## surface-hydroxylated m-ZrO2(-111) (4.5 OH_br/nm²), surface Zr atom (bonded to 6 O, and to P of the adsorbate; 1.6 Å below the adsorbate-free surface's top heavy atom) beside intact adsorbed PH3, coverage 0.75 per nm²
PBEsol ΔSCF on r2SCAN+rVV10 geometries results
remark: its lab check passed, but had no case like this; its calibration, in a metal, may not carry over; less sure for a transition metal in a compound
Zr 3d5/2 BE (vs. E_vac of the adsorbate-free surface, one-point calibration to experiment): 185.53 eV